We ran optB88-vdW//r2SCAN+rVV10 on the reaction C3H4F3S* → C3H3F3 + S* + H* at a full inhibitor layer of CF3C2H4SH (bound by CF3C2H4SH + OH* → C3H4SF3* + H2O; 3.3 per nm²) on amorphous HfO2 surface bearing 6.7 OH groups per nm² (1.19 nm² supercell) (remark: r2SCAN+rVV10 missed its lab check on layers' densities and losses; one patch of a glass that a learned potential made) and found that its activation barrier is 1.86 eV, its reaction energy before product desorption is 1.33 eV, its energy of reaction to the separated products is 2.12 eV and its E_des of the gaseous product is 0.79 eV.

We ran RPBE//r2SCAN+rVV10 on the reaction WCl4* + H2 → WHCl3* + HCl on TiN(111) with a full layer of O in the places of the next N, and H on one O in three, carrying the product of O-H* + WCl5 → O-WCl4* + HCl (0.93 nm² supercell) (remark: not checked against measurements; a lower path may exist; the precursor's own reaction is doubtful) and found that its energy barrier with respect to the adsorbed state is 0.90 eV and its transition-state level, with the zero of energy at the separated reactants is 1.22 eV.

When the reaction C2H3O2* + H2O → AcOH + OH* at a full inhibitor layer of acetic acid (bound by AcOH → C2H3O2* + ½ H2; 7.2 per nm²) on Pt (111), bare (1.67 nm² supercell) is calculated with r2SCAN+rVV10 (remark: this method missed its lab check on layers' densities and losses; a higher saddle may lie on the way; includes a rearrangement of the surface), the energy barrier with respect to the adsorbed state is 0.81 eV.

We ran HSE06-D3(BJ)//r2SCAN+rVV10 on the reaction MoOCl3* + H2 → MoHOCl2* + HCl on amorphous MoO3 with 4.1 OH per nm² (a model of molybdenum's native oxide), carrying the product of MoOCl4 → MoOCl3* + Cl* (1.46 nm² supercell) (remark: not checked against measurements; a higher saddle may lie on the way; a lower path may exist; one patch of a glass that a learned potential made; the precursor's own reaction is doubtful) and found that its energy barrier with respect to the adsorbed state is 1.34 eV and its transition-state level, with the zero of energy at the separated reactants is 1.30 eV.

We ran optB88-vdW//r2SCAN+rVV10 on the reaction C2H3O2* + H2 → AcOH + H* at a full inhibitor layer of acetic acid (bound by AcOH + OH* → C2H3O2* + H2O; 3.8 per nm²) on disordered RuO2 on Ru(0001) with an OH density of 3.8 nm⁻² (ruthenium native-oxide model) (1.57 nm² supercell) (remark: r2SCAN+rVV10 missed its lab check on layers' densities and losses; its electronic state is in doubt; one patch of a glass that a learned potential made) and found that its energy barrier with respect to the adsorbed state is 0.83 eV, its transition-state level, with the zero of energy at the separated reactants is 0.71 eV, its reaction energy from the separated reactants to the adsorbed products is 0.69 eV, its reaction energy from the separated reactants to the separated products is 1.35 eV and its E_des of the gaseous product is 0.65 eV.

When the reaction Mo(PhEt)2 → C16H19Mo* + H* (by C-H scission; Mo(PhEt)2 = bis(ethylbenzene)molybdenum) on amorphous WO3 with 4.1 OH per nm² (a model of tungsten's native oxide) (1.46 nm² cell) is calculated with rev-vdW-DF2//r2SCAN+rVV10 (remark: r2SCAN+rVV10 missed its lab check on barriers; a lower path may exist; an electron probably moves on adsorption; one patch of a glass that a learned potential made; the adsorbed molecule is an ion), the energy barrier with respect to the adsorbed state is 3.30 eV.

When the reaction WF5* + H2 → WHF4* + HF on amorphous Si3N4 at coverages of 4.3 NH2/nm² and 4.3 NH/nm² after conversion of one N-H* site to N-WF5* by WF6 with release of HF (1.16 nm² supercell) is calculated with optB88-vdW//r2SCAN+rVV10 (remark: not checked against measurements; its edge-sharing tetrahedra may be unusually reactive; one patch of a glass that a learned potential made; the precursor's own reaction is doubtful; the slab has a lower form), the energy barrier with respect to the adsorbed state is 1.29 eV, the transition-state level, with the zero of energy at the separated reactants is 1.17 eV, the reaction energy from the separated reactants to the adsorbed products is 0.89 eV, the reaction energy from the separated reactants to the separated products, with the surface annealed is 1.27 eV and the E_des of the gaseous product is 0.66 eV.

We ran optB88-vdW//r2SCAN+rVV10 on the reaction C4H11O3Si* + H2 → Si(nBu)(OH)3 + H* at a full inhibitor layer of butyltrihydroxysilane (bound by Si(nBu)(OH)3 → SiC4H11O3* + ½ H2; 5.1 per nm²) on Ru (0001), bare (1.57 nm² supercell) (remark: r2SCAN+rVV10 missed its lab check on layers' densities and losses) and found that its energy barrier with respect to the adsorbed state is 0.69 eV and its transition-state level, with the zero of energy at the separated reactants is 0.64 eV.

When the reaction Si-H* + HfCl4 → Si-HfCl3* + HCl on Si(100)-2×1 fully covered by H–Si–Si–NH2 dimers with the same orientation along the row (1.18 nm² supercell) is calculated with rev-vdW-DF2//r2SCAN+rVV10 (remark: r2SCAN+rVV10 missed its lab check on barriers), the energy barrier with respect to the adsorbed state is 2.10 eV and the transition-state level, with the zero of energy at the separated reactants is 0.50 eV.

When the reaction Ru(PhEt)(Et-chd) → Ru(PhEt)* + Et-chd (Ru(PhEt)(Et-chd) = (1-ethyl-1,4-cyclohexadiene)(ethylbenzene)ruthenium) on amorphous SiO2 with 4.1 Si-CH3 per nm² (1.45 nm² cell) is calculated with HSE06-D3(BJ)//r2SCAN+rVV10 (remark: r2SCAN+rVV10 missed its lab check on barriers; a lower path may exist; from a constrained structure, not a true saddle; may include the release of crowding strain; one patch of a glass that a learned potential made; the slab may have a lower form), the energy barrier with respect to the adsorbed state is 2.81 eV and the transition-state level, with the zero of energy at the separated reactants is 1.96 eV.

We ran optB88-vdW//r2SCAN+rVV10 on the reaction F* + Hf(MeCp)2Me(OMe) → Me* + Hf(MeCp)2F(OMe) (Hf(MeCp)2Me(OMe) = methoxo(methyl)bis(methylcyclopentadienyl)hafnium) on a-Al2O3 (F coverage: 7.2 nm⁻²) (2.22 nm² supercell) (remark: r2SCAN+rVV10 missed its lab check on barriers; a lower path may exist; an unconfirmed saddle; one patch of a glass that a learned potential made; the slab has a lower form) and found that its energy barrier with respect to the adsorbed state is 1.53 eV and its transition-state level, with the zero of energy at the separated reactants is -0.82 eV.

We ran optB88-vdW//r2SCAN+rVV10 on the reaction C4H10N* + H2O → BuNH2 + OH* at a full inhibitor layer of butylamine (bound by BuNH2 → C4H10N* + ½ H2; 6.1 per nm²) on W (110), bare (1.48 nm² supercell) (remark: r2SCAN+rVV10 missed its lab check on layers' densities and losses) and found that its energy barrier with respect to the adsorbed state is 0.66 eV, its transition-state level, with the zero of energy at the separated reactants is 0.52 eV and its reaction energy from the separated reactants to the separated products is 0.33 eV.

When the reaction N-H* + SiMe3(NMe2) → N-SiMe3* + HNMe2 (SiMe3(NMe2) = (dimethylamino)trimethylsilane) on θ-TaN(0001), with a full layer of NH in the places of the next N (0.89 nm² supercell) is calculated with r2SCAN+rVV10 (remark: this method missed its lab check on barriers; a structure isn't fully relaxed), the energy barrier with respect to the adsorbed state is 2.78 eV and the transition-state level, with the zero of energy at the separated reactants is 2.10 eV.

When the reaction Si(OH)(OtBu)3 → Si(OtBu)3* + OH* (Si(OH)(OtBu)3 = tris(tert-butoxy)(hydroxy)silane) on Cu (111), bare (1.48 nm² supercell) is calculated with r2SCAN+rVV10 (remark: this method missed its lab check on barriers), the energy barrier with respect to the adsorbed state is 1.51 eV and the transition-state level, with the zero of energy at the separated reactants is 0.21 eV.

We ran rev-vdW-DF2//r2SCAN+rVV10 on the reaction Ru(EtCp)* + H2 → RuH(EtCp)* + H* (with that H on an atom that held the fragment) on hydroxylated monoclinic ZrO2(-111), with 4.5 bridging OH per nm², carrying the product of O-H* + Ru(EtCp)(dmpd) → O-Ru(EtCp)* + Hdmpd (1.33 nm² supercell) (remark: not checked against measurements; a barrierless path may exist; includes a rearrangement of the surface; the adsorbed and transition states count from slightly different forms of the surface; the reference surface relaxed to a lower form; the surface rearranged as it relaxed) and found that its energy barrier with respect to the adsorbed state is 0.36 eV.

We ran rev-vdW-DF2//r2SCAN+rVV10 on the reaction C4H9O3P* + H* → C4H10 + O3P* at a full inhibitor layer of butylphosphonic acid (bound by BuPO3H2 → PC4H10O3* + H*; 2.8 per nm²) on native cobalt oxide, modelled as wurtzite CoO(0001) with 5.7 bridging OH/nm² (1.40 nm² supercell) (remark: r2SCAN+rVV10 missed its lab check on layers' densities and losses; other bonds change too; this method nearly closes the oxide's gap) and found that its activation barrier is 2.81 eV.